r2SCAN gives an O atom (bonded to 2 In and 1 Ga; 3.84 Å from the defect) at interstitial H (charge -1; as H on metal; nearest metals Ga at 1.6 Å, Zn at 3.0 Å, In at 3.0 Å, Zn at 3.1 Å and Ga at 3.2 Å) in melt-quenched amorphous InGaZnO₄ (quench rate 270 K/ps) (remark: not checked against measurements; a learned potential made the glass; usually not the lowest form at this charge; includes a lasting rearrangement of the glass; without the cell's charged background, about 0.2 eV higher per unit of positive charge; with the core hole its sign may differ) an initial-state O 1s core-level shift (CLS) from the mean O binding energy in the defect-free film of -0.05 eV and a defect-induced initial-state shift in the O 1s binding energy of the same atom of 0.06 eV.